When manganese hexafluorosilicate in P21/c, #14 is calculated with r2SCAN+U, the C44 is 15.3 GPa, the C55 is 17.4 GPa, the C66 is 64.7 GPa, the C15 is -5.0 GPa, the C25 is -5.2 GPa and the C35 is 15.8 GPa. We ran r2SCAN on Au5 Si3 Y2 in Cmc21, #36 and found that its Y 4d PDOS at E_F (states/eV/Y atom) is 0.37, its Au 5d PDOS at E_F (states/eV/Au atom) is 0.072 and its Si 3p PDOS at E_F (states/eV/Si atom) is 0.25.